| compound | symmetry | case | functional | remark | result |
|---|---|---|---|---|---|
| Mg3CdTe4 | No. 215 | Mo replacing Mg (Mo_Mg), ordered structure, atoms exchanged with the bulk elements | HSE | a hybrid suits this metal reservoir poorly; not checked against measurements | energy of defect formation with the Fermi level at the gap centre 3.89 eV; thermodynamically stable charge state at E_F = E_VBM + E_g/2 0.00 e; energy of formation for net charge +2 with the electron chemical potential at the VBM 2.14 eV; energy of formation for net charge +1 with the electron chemical potential at the VBM 2.67 eV; energy of formation for net charge 0 with the electron chemical potential at the VBM 3.89 eV; energy of formation for net charge -1 with the electron chemical potential at the VBM 6.03 eV |
| cubic scandia | - | Mo interstitial (Mo_i), using elemental reference phases for the atomic chemical potentials | r²SCAN with HSE06 band edges | a lower state may be missing; an unsure finite-size correction; not checked against measurements | energy of defect formation with the Fermi level at the gap centre 3.75 eV; thermodynamically stable charge state at E_F = E_VBM + E_g/2 3 e |
| wurtzite cadmium selenide | No. 186 | Bi replacing Cd (Bi_Cd), using elemental reference phases for the atomic chemical potentials | HSE | not checked against measurements | energy of defect formation with the Fermi level at the gap centre 1.31 eV; thermodynamically stable charge state at E_F = E_VBM + E_g/2 1 e; energy of formation for net charge +1 with the electron chemical potential at the VBM 0.52 eV |
| wurtzite zinc oxide | No. 186 | Ru replacing Zn (Ru_Zn), using elemental reference phases for the atomic chemical potentials | r²SCAN with HSE06 band edges | not checked against measurements | energy of defect formation with the Fermi level at the gap centre 2.93 eV; thermodynamically stable charge state at E_F = E_VBM + E_g/2 2 e |
| Zn4SeS3 | No. 215 | I replacing S (I_S), ordered structure, atoms exchanged with the bulk elements | r²SCAN with HSE06 band edges | not converged with the cell's size; not checked against measurements | energy of defect formation with the Fermi level at the gap centre 1.27 eV; thermodynamically stable charge state at E_F = E_VBM + E_g/2 1 e |
| Ga3AlP4 | P-43m | Bi on Al's site, an ordered alloy, with the pure elements as reservoirs | rev-vdW-DF2 with HSE06 band edges | not checked against measurements | energy of defect formation with the Fermi level at the gap centre 3.48 eV; thermodynamically stable charge state at E_F = E_VBM + E_g/2 0.00 e |
| orthorhombic yttrium fluoride | No. 62 | P interstitial (P_i), using elemental reference phases for the atomic chemical potentials | rev-vdW-DF2 with HSE06 band edges | a lower state may be missing; not checked against measurements | energy of defect formation with the Fermi level at the gap centre 5.95 eV; thermodynamically stable charge state at E_F = E_VBM + E_g/2 1 e |
| hafnon (hafnium silicate) | - | Ni replacing Si (Ni_Si), using elemental reference phases for the atomic chemical potentials | HSE | a hybrid suits this metal reservoir poorly; not checked against measurements | energy of defect formation with the Fermi level at the gap centre 6.50 eV; thermodynamically stable charge state at E_F = E_VBM + E_g/2 -2 e; energy of formation for net charge +1 with the electron chemical potential at the VBM 8.39 eV; energy of formation for net charge 0 with the electron chemical potential at the VBM 8.88 eV; energy of formation for net charge -1 with the electron chemical potential at the VBM 10.16 eV; energy of formation for net charge -2 with the electron chemical potential at the VBM 13.74 eV |
| tetragonal GeO₂ | - | Er dopant on a Ge site, μ_i = μ_i(pure element) for every species | HSE | the guest's 4f shell is frozen; not checked against measurements | energy of defect formation with the Fermi level at the gap centre -1.83 eV; thermodynamically stable charge state at E_F = E_VBM + E_g/2 -1 e; energy of formation for net charge 0 with the electron chemical potential at the VBM -0.26 eV; energy of formation for net charge -1 with the electron chemical potential at the VBM 0.06 eV |
| silicon carbodiimide nitride | No. 41 | Ta replacing C (Ta_C), using elemental reference phases for the atomic chemical potentials | rev-vdW-DF2 with HSE06 band edges | not converged with the cell's size; not checked against measurements | energy of defect formation with the Fermi level at the gap centre 1.26 eV; thermodynamically stable charge state at E_F = E_VBM + E_g/2 1 e |
| zinc-blende cadmium sulphide | - | Te replacing S (Te_S), using elemental reference phases for the atomic chemical potentials | HSE | not checked against measurements | energy of defect formation with the Fermi level at the gap centre 0.70 eV; thermodynamically stable charge state at E_F = E_VBM + E_g/2 0.00 e; energy of formation for net charge +2 with the electron chemical potential at the VBM 0.63 eV; energy of formation for net charge 0 with the electron chemical potential at the VBM 0.70 eV |
| Ge4SeS3 | No. 2 | Au interstitial (Au_i), ordered structure, atoms exchanged with the bulk elements | r²SCAN+rVV10 with HSE06 band edges | a lower state may be missing; not checked against measurements | energy of defect formation with the Fermi level at the gap centre 1.42 eV; thermodynamically stable charge state at E_F = E_VBM + E_g/2 1 e |